According to r2SCAN+U, Sr₃Ca₅Mn₈O₂₃ in Pm, no. 6 has a Mn–O nearest-neighbor distance of 1.85 Å, a Ca–O nearest-neighbor distance of 2.37 Å and a Sr–O nearest-neighbor distance of 2.46 Å.
According to r2SCAN, KNbV₂O₈ in Pnma, no. 62 has a V–O nearest-neighbor distance of 1.60 Å, a Nb–O nearest-neighbor distance of 1.95 Å and a K–O nearest-neighbor distance of 2.66 Å.
According to r2SCAN, Li₂YScAg₂In₂ in P4̄m2, no. 115 has an Ag–In nearest-neighbor distance of 2.88 Å, a Li–In nearest-neighbor distance of 2.88 Å, a Li–Sc nearest-neighbor distance of 2.88 Å, a Sc–Ag nearest-neighbor distance of 2.88 Å and an Y–Ag nearest-neighbor distance of 2.97 Å.
At the r2SCAN level, La2TmInO6 in P21/c shows an In–O nearest-neighbor distance of 2.17 Å, a Tm–O nearest-neighbor distance of 2.19 Å and a La–O nearest-neighbor distance of 2.37 Å.